First-principles data

- Al-doped monoclinic Hf0.5Zr0.5O2 (P21/c) with Al on 12.5% of cation sites and charge-compensating vacancies on 3.12% of O sites, zero external stress, random alloy modelled by one Hf14Zr14Al4O62 SQS: r²SCAN+rVV10 mean static permittivity (at fixed strain) 18.3, lowest principal static permittivity (at fixed strain) 15.7, middle principal static permittivity (at fixed strain) 19.1, highest principal static permittivity (at fixed strain) 20.1
- Cr-doped monoclinic Hf0.5Zr0.5O2 (P21/c) with Cr on 6.25% of cation sites and charge-compensating vacancies on 1.56% of O sites, zero external stress, random alloy modelled by one Hf15Zr15Cr2O63 SQS: DFT-PBEsol mean static permittivity (at fixed strain) 19.5, lowest principal static permittivity (at fixed strain) 16.2, middle principal static permittivity (at fixed strain) 19.8, highest principal static permittivity (at fixed strain) 22.4